Simulation summary

r²SCAN gives a Ga atom (neighbours O at 1.83, 1.88 and 1.95 Å; nearest metal Zn at 3.04 Å; 1.77 Å from the defect) with the most spin in its sphere at an O vacancy (charge +1; the missing O was bonded to 3 Ga; nearest metals Ga at 1.8 Å, Ga at 2.4 Å, Ga at 2.8 Å, Ga at 2.9 Å and Ga at 3.1 Å) in non-crystalline In–Ga–Zn oxide with [In]:[Ga]:[Zn] = 1:4:1 (remark: a learned potential made the glass; this form is never the stable one in HSE06) a N$_{s}$↑ − N$_{s}$↓ in the atom's PAW sphere of 0.157 electrons, a spin-up minus spin-down p occupancy of the atom's PAW sphere of 0.133 electrons and a d spin density integrated over the atom's PAW sphere of 0.000 electrons. transition-state theory on r2SCAN+rVV10 predicts that H2 adsorbed on OH-covered wurtzite CoO(0001) (5.7 bridging OH/nm²) as a model for the native oxide on Co (surface cell area 1.40 nm², p = 10 Pa) (remark: not checked against measurements) has a log10 θ$_{mol}$,eq (fractional, non-reactive) at 250 °C of -7.7. TASK on r2SCAN geometries gives InP (F-43m) with O on 1.56% of the P sites (3.1×10²⁰ cm⁻³) (periodic array of neutral dopants, at the undoped r2SCAN+rVV10 lattice, no spin-orbit coupling) (remark: not checked against measurements; its carriers are neither clearly free nor bound; the conduction band edge is ill-defined) a ΔE on doping of the lowest split CBM level (minority spin) of -0.630 eV, a spectral weight of the lowest minority-spin CBM-derived level of 34 %, a shift of the second-lowest minority-spin CBM-derived level upon doping of 0.201 eV and a 2nd-lowest E$_{c}$ sublevel spectral weight (minority spin) of 61 %. HSE06 ΔSCF on r2SCAN+rVV10 geometries gives a surface O atom (bonded to H and Si, and to Hf of the adsorbate; level with the adsorbate-free surface's top heavy atom) beside the adsorbed product of the step O-Hf(NEt2)3* → O-Hf(NHEt)(NEt2)2* + CH2=CH2 (earlier: Hf(NEt2)4 binds at O-H and loses NEt2 as HNEt2) on hydroxylated α-cristobalite SiO$_{2}$(101) (single silanols, 4.9 OH/nm²) (coverage 0.61 × 10¹⁴ cm⁻²) (remark: its lab check passed, but had no case like this; the product may have lower forms) an O 1s BE (vs. E$_{vac}$ of the adsorbate-free surface, one-point calibration to experiment) of 538.82 eV and an O 1s binding energy shift relative to the substrate peak of 0.86 eV. r²SCAN gives a sulfur substitutional on carbon in 4H-silicon carbide (space group P6$_{3}$mc) (4H host, defect of charge 0 at the C site having 4 Si atoms between 1.88 and 1.90 Å away) a Si Bader charge (mean of 3 atoms, 2.2 Å from defect centre) of 2.72 e, a Bader charge on a single Si atom at 2.5 Å from the defect centre of 1.99 e, a mean Bader charge on the 3 C atoms in the lower-valued of 2 groups at 3.1 Å from the defect centre of -2.80 e, an average Bader charge of 5 C atoms 3.1 Å from the defect center (higher-valued of 2 types at that distance) of -2.73 e and a C Bader charge (mean of 4 atoms, 3.2 Å from defect centre) of -2.73 e. scalar-relativistic LDA predicts that the aluminum–niobium neutral-atom pair in isolation (lowest-lying state found, measured from the free-atom dissociation limit) (remark: not checked against measurements) has a potential energy of interaction with the atoms 1.8 Å apart of 1.401 eV, a potential energy of interaction with the atoms 2 Å apart of -0.709 eV, a potential energy of interaction with the atoms 2.2 Å apart of -2.147 eV and a potential energy of interaction with the atoms 2.4 Å apart of -2.707 eV. r2SCAN+rVV10 predicts that an unsupported (001) nanosheet comprising 6 cationic layers of orthorhombic Pca21-HfO$_{2}$ (polar axis along c, under -1.5% biaxial strain, clean surfaces labeled by the as-cut polarization) (remark: this method missed its lab check; the film left that phase as it relaxed, and what it became depends on the search) has an interlayer relaxation between cation layers 1 and 2 relative to the bulk (numbered from the positive polar surface) of 5.2 %, an interlayer relaxation between cation layers 2 and 3 relative to the bulk (numbered from the positive polar surface) of 4.9 %, an interlayer relaxation between cation layers 3 and 4 relative to the bulk (numbered from the positive polar surface) of 4.6 %, an interlayer relaxation between cation layers 4 and 5 relative to the bulk (numbered from the positive polar surface) of 4.9 % and an interlayer relaxation between cation layers 5 and 6 relative to the bulk (numbered from the positive polar surface) of 5.2 %. ωB97X-D3(BJ) gives gaseous Zr(SiH3)Cl3⁻ (doublet, anion of: trichloro(silyl)zirconium) a Zr–Si distance of 2.703 Å, a minimum center–ligand bond length r(Zr–Cl) of 2.411 Å, a largest Zr–Cl separation between centre and ligand of 2.429 Å, a min ∠Cl-Zr-Cl of 108 degrees, a widest Cl–Zr–Cl angle of 128 degrees and a smallest ∠(Cl–Zr–Si) of 99 degrees. PBEsol + Boltzmann transport gives ZrSi2-type LuGe$_{2}$ (remark: the same calculation in r2SCAN missed its lab check) a ρ$_{ph}$ along the a axis at 373 K of 24.7 μΩ cm, an electrical resistivity due to phonon scattering at 373 K, current along b of 36.0 μΩ cm, a phonon-limited electrical resistivity along c at 373 K of 17.0 μΩ cm and an orientationally averaged phonon-limited resistivity at 373 K of 23.6 μΩ cm. r2SCAN+rVV10 gives orthorhombic HfO$_{2}$ (Pca21, No. 29) with 12.5% of its cations replaced by Al, one (001) cation plane being filled before the adjacent one is started, and 3.12% of its O sites left vacant to balance the charge (Hf$_{28}$Al$_{4}$O$_{62}$ periodic cell, no epitaxial constraint, relaxed lattice) a mean Born charge of aluminum of 3.22 e, a mean Born charge of hafnium of 5.11 e and a mean Born charge of oxygen of -2.52 e. harmonic transition-state theory on r2SCAN+rVV10//rev-vdW-DF2 predicts that the reaction Ti(C6H6)* → Ti* + C6H6* on Si-terminated TiSi(210) (axes b < c < a) (remark: the same calculation in rev-vdW-DF2 missed its lab check on barriers; no saddle was found on the path) has a log10 of the forward rate coefficient in s⁻¹ at 200 °C of -4.1, a log10 of the forward rate coefficient in s⁻¹ at 300 °C of -0.7, a log10 of the forward rate coefficient in s⁻¹ at 400 °C of 1.7 and a log10 of the backward rate constant in site⁻¹ s⁻¹ at 300 °C and unit coverages of 12.9. r²SCAN gives TiTaN$_{2}$ (space group I4$_{1}$/amd) (alloy with ordered site occupancies) an average Bader atomic charge, Ti of 1.74 e, an average Bader atomic charge, Ta of 2.06 e and an average Bader atomic charge, N of -1.90 e. LC-ωPBE-D3(BJ)/SMD//B3LYP-D4 with no outer waters and a literature proton hydration energy predicts that the aqueous equilibrium [Pt(OH)4(H2O)2] ⇌ [Pt(OH)5(H2O)]⁻ + H⁺ (remark: the same calculation in ωB97M-V/SMD missed its lab check; the method's mean absolute error on like measurements is 4.1 log units) has an ionisation constant pKa at 25 °C of 6.3. PBEsol (partly with r2SCAN force constants) + T-matrix predicts that a rhenium substitutional on aluminum in 2H-aluminum nitride (zero net charge) (remark: not checked against measurements) has a phonon-scattering resonance frequency f$_{res}$ of 3.3 THz. rev-vdW-DF2 predicts that an ordered monolayer of the thiol C11H24OS (R-SH → RS* + H*, R = 11-hydroxyundecyl, H* on a surface anion) on pristine Cu$_{2}$O(111) (surface density 3.23 molecules per nm², 1 in each cell) (remark: this kind of calculation missed its lab check; such tilts were far too large; a non-stoichiometric surface may be more stable; includes a rearrangement of the surface) has a θ$_{tilt}$ of the chains (vs surface normal) of 52 degrees. r2SCAN on HSE06 geometries predicts that the zinc-fluorine pair (Zn$_{\mathrm{Si}}$–F$_{\mathrm{i}}$) in diamond cubic silicon (space group Fd-3m) (charge +1, spin 1, about Cs symmetry, nucleus: Si with 3 Si at 2.32 to 2.34 Å and 1 Zn at 2.44 Å, with the most spin) (remark: the ground state is unsure; not fully relaxed; sensitive to the k-mesh; the isotropic part lacks core polarization) has an isotropic HFCC of ²⁹Si of -26.1 MHz and a ²⁹Si dipolar hyperfine coupling T (A∥ = a$_{iso}$ + 2T) of -14.0 MHz.